wurtzite GaN in P63mc, Al on Ga's site next to Zn on Ga's site, charge 0, spin 1/2, about C1 symmetry by PBEsol on HSE06 geometries => total net spin on aluminum atoms 0.00 electrons, total net spin on gallium atoms 0.01 electrons, total net spin on nitrogen atoms 0.96 electrons, total net spin on zinc atoms 0.03 electrons
zinc-blende GaP, Cl_P, charge q = 0, with off-site relaxation of Cl by r2SCAN + T-matrix and Boltzmann transport (remark: this method missed its lab check; rough, as an atom is too loosely held to be harmonic) => 300 K lattice thermal conductivity at a defect density of 1E17 cm-3 102 W/m·K, lattice component of the thermal conductivity at 300 K with 1 × 10¹⁸ defects per cm³ 87.7 W/m·K, phonon contribution to the thermal conductivity at 300 K with 1 × 10¹⁹ defects per cm³ 54.1 W/m·K, lattice contribution to the thermal conductivity at 300 K with 1 × 10²⁰ defects per cm³ 24.0 W/m·K
H_i near the o-HfO2(100)/a-SiO2 interface, 0.9 Å into the amorphous SiO2 from interface 1, bonded to 1 O at charge +1, bonded to 1 Si at charge -1, Fermi level at the VBM of orthorhombic HfO2, against H2 molecules by HISS (remark: one site in one model; the H stays a proton, with its electrons on the stack's own atoms; not checked against measurements) => ΔEf, charge state 0 2.10 eV
non-crystalline Al2O3 carrying 7.2 OH per nm² of surface, C atom (bonded to 3 H and N; one of 4 alike) of intact adsorbed Mo(NtBu)2(NMe2)2, adsorbed at a surface density of 0.45 × 10¹⁴ per cm² by r2SCAN ΔSCF on r2SCAN+rVV10 geometries (remark: its lab check passed, but had no case like this; one small patch, and a learned potential made the glass; the surface is metastable, as it has a lower form; at best metastable, as a reacted form is lower; a bond of the surface opens) => C 1s binding energy (referenced to the vacuum level of the adsorbate-free surface, calibrated to one measured line) 290.68 eV
Q³ α-cristobalite SiO2(101) surface (4.9 SiOH nm⁻²), band of the skeletal bend at CH bonded to two C and Ru (mixed with the antisymmetric Ru-C stretch of CH bonded to two C and Ru; the lower in wavenumber of 2 such; 2 modes per cell) at the reacting site before the step O-Ru(C5H5)* + HCOOH → O-Ru(O2CH)* + CpH (earlier: RuCp2 binds at O-H and loses Cp as CpH), slab model with a cell area of 1.6 nm² by GGA-PBEsol (remark: not checked against measurements) => IR intensity per cell with the field normal to the surface 3.6 km/mol
cubic Ir in Fm-3m, no. 225, Ru randomly substituted for Ir, c = 5.8/100 per lattice site by GGA-PBEsol => ρ 22.1 g/cc, relative volume difference from the pristine crystal with the same number of sites (uncertain by 0.5 percentage points or more) -0.4 %
amorphous In-Ga-Zn oxide (In:Ga:Zn = 1:2:1), O atom (bonded to 3 Ga; 1.65 Å from the defect) at interstitial H (charge +1; as a hydroxyl; nearest metals Ga at 2.3 Å, In at 2.6 Å, Ga at 2.8 Å, Ga at 2.8 Å and Ga at 2.9 Å) by r²SCAN (remark: not checked against measurements; a learned potential made the glass; without the cell's charged background, about 0.2 eV higher per unit of positive charge; with the core hole its sign may differ) => initial-state ΔBE(O 1s) vs. the O mean in the defect-free film 0.36 eV, ΔEB(O 1s, initial state) with respect to the same site in the defect-free cell 0.45 eV
amorphous-phase La2Si2O7, reaction La-O + NH3 → La-NH2 + H-O of one molecule with one La-O bond, for one 2.36 Å La–O bond chosen for its low-energy transition state, attacked La coordinated by 7 O, leaving O by 3 La, La–O–La angles 109° and 110° to that bond by PBE0-D3(BJ) on r2SCAN+rVV10 geometries (remark: not checked against measurements; a learned potential made the glass; other bonds change too; the search is unsure in glasses with a metal) => ΔE(free molecule + empty glass → pre-reaction complex) -0.03 eV
cubic TaN in Fm-3m, no. 225, freestanding (110) thin film (t = 1.09 nm), number of atomic layers N = 7 by RPBE on rescaled r2SCAN geometries => maximum atomic magnetic moment 0.27 μB, min. on-site moment μ_min (negative if antiparallel to μ_max) 0.00 μB, net magnetic moment per 14-atom cell (sum of atomic moments) 0.62 μB
cubic RuAl in Pm-3m, no. 221, (V_Ru + O_i) complex, in a hole beside the vacant site by RPBE + defect scattering theory (remark: not checked against measurements) => residual resistivity increase per at.% of defects, dilute limit 10.8 μΩ cm per at.%
gaseous Co(MeCp)(C4H6)⁺, doublet, cation of: (butadiene)(methylcyclopentadienyl)cobalt by ωB97X-D3(BJ) => ZPE 5.527 eV
cubic ZnS (F-43m) with I on 3.12% of the S sites (8.0×10²⁰ cm⁻³), periodic array of neutral dopants, at the undoped r2SCAN lattice, no spin-orbit coupling by TASK on r2SCAN geometries (remark: not checked against measurements) => height of the Fermi level above the conduction band bottom for rigid-band doping of the pure crystal to the same free-electron density 0.859 eV, rigid-band density of states at the Fermi level of the undoped host at the same electron concentration 4.5e+21 per eV per cm³
gas-phase abstraction Ni(EtCp)2 + CH3 → Ni(cyclo[C(CH2CH2)CHCHCHCH])(EtCp) + CH4 by PBE0-D3(BJ)//ωB97X-D3(BJ) (remark: the same calculation in ωB97M-V missed its lab check on activation energies; spin-contaminated) => 298 K activation enthalpy for the doublet channel measured from the separated-reactant asymptote 39.1 kJ/mol
shorted ferroelectric capacitor with P4mm PbZr0.5Ti0.5O3(001) meeting the terminal Ir plane of IrAl(001) at both interfaces, 16 cation planes thick, ending in (Zr,Ti)O2 below and PbO above, ordered alloy, CsCl-type IrAl strained to fit the film, abrupt single-domain model, polarized away from the top interface, planes counted from the interface that the polarization points away from by r2SCAN+rVV10 (remark: not checked against measurements; the electrode is strained by up to 5.7%) => mean Bader charge per cation in cation plane 7 1.40 e, mean Bader charge per cation in cation plane 8 2.47 e, mean Bader charge per cation in cation plane 9 1.40 e, mean Bader charge per cation in cation plane 10 2.46 e, mean Bader charge per cation in cation plane 11 1.40 e, mean Bader charge per cation in cation plane 12 2.47 e
borosilicate glass B-O scission by HF (aqueous, cluster model B(OH)2-OSi(OH)3), with 2 extra explicit water molecules and 1 M etchant, via an associative route by ωB97M-V/SMD//B3LYP-D4 (remark: this method missed its lab check) => electronic energy of the product complex relative to the isolated reactants -41.9 kJ/mol
amorphous In-Ga-Zn-O (In:Ga:Zn = 2:1:3), O atom (of a hydroxyl; neighbours Zn at 2.07 Å (which has 5 O), In at 2.23 Å (6 O), In at 2.30 Å (6 O); H at 0.986 Å; 0.99 Å from the defect) at interstitial H (charge +1; as a hydroxyl; nearest metals In at 2.3 Å, Zn at 2.5 Å, In at 2.6 Å, Zn at 3.0 Å and In at 3.1 Å), broadened by 1 eV, energy scale aligned to the experimental peak of ZnO by LAK with a full core hole on r2SCAN geometries (remark: such values missed their lab check; a learned potential made the glass) => oxygen K-edge XAS onset (0.25 Mb cross-section threshold) 533.84 eV, normalized first moment of the O K-edge XAS spectrum over 528–548 eV 539.01 eV, position of the 1st of 2 absorption peaks at the O K edge 536.3 eV, O K-edge XAS peak position (peak 2 of 2) 539.2 eV
monoclinic ZrO2 in P21/c, no. 14, (F_i + Nb_Zr) complex, charge -2, spin 1, about C1 symmetry, nucleus: Zr with 7 O at 2.03 to 2.30 Å, 3.39 Å from the atom with the most spin by DD-PBE0 on HSE06 geometries => Voronoi spin population of the atom 0.009 electrons
bare β-Mo2N(001), ordered monolayer of the thiol C12H26S (R-SH → RS* + ½ H2, R = dodecyl), 5.54 molecules per nm², 1 per cell by rev-vdW-DF2 (remark: this kind of calculation missed its lab check; r2SCAN+rVV10's magnetism here may be an artefact; such tilts were far too large) => angle between the chain axis and the surface normal 22 deg
elementary step Hf(NH)F₃* → HfF₃* + NH* on HfN(100) with mixed Hf/N termination by RPBE//rev-vdW-DF2 (remark: this method puts whole depositions too far uphill) => ΔE of reaction with adsorbates at infinite separation 1.47 eV
dissociation of SiH2Cl2* into SiH2Cl* and Cl* on the Si-terminated Mo3Si(110) surface precovered with 8.9 Si atoms/nm², periodic surface cell of 1.35 square nanometres by optB88-vdW//rev-vdW-DF2 (remark: the same calculation in rev-vdW-DF2 missed its lab check on clean surfaces' barriers; it binds differently on the clean surface) => difference in gas-referenced transition-state energy between the covered and clean surfaces (covered − clean) 1.25 eV
dissociation of adsorbed CHCHCCHCH into adsorbed CHCHCCHC and H on Rh(100) by optB88-vdW//rev-vdW-DF2 (remark: the same calculation in rev-vdW-DF2 missed its lab check) => forward barrier Ea,fwd, referenced to the adsorbed reactant 1.07 eV
HfO2 (polar orthorhombic Pca2₁) doped with Gd on 6.25% of the cation sublattice and charge-balanced by vacancies on 1.56% of O sites, (111) layer under equibiaxial strain of +2%, one Hf30Gd2O63 special quasi-random cell, domain-wall-free switching with interchange of spacer and polar sublayers by r2SCAN+rVV10 => average anion displacement during polarization switching, measured against the cations 0.477 Å, average dynamical charge per anion along the switching path -1.93 e
beta-Ga2O3, (Zr_Ga + In_Ga) complex, charge +1, on the Ga site with 6 O at 1.94 to 2.07 Å, atom: O with 2 Ga at 1.88 to 2.12 Å, 1 Zr at 2.13 Å and 1 In at 2.23 Å, 2.1 Å from the defect by PBEsol ΔSCF on r2SCAN geometries (remark: such values missed their lab check) => oxygen 1s core-electron binding energy minus its value at the same site in the defect-free lattice 0.31 eV, O 1s binding energy minus its site-averaged value in the defect-free lattice 0.42 eV
C2H2 on clean monoclinic HfO2(-111), 0.76 intact molecules per nm² by r2SCAN+rVV10 => adsorbate binding energy Eb (more negative = stronger binding) -1.22 eV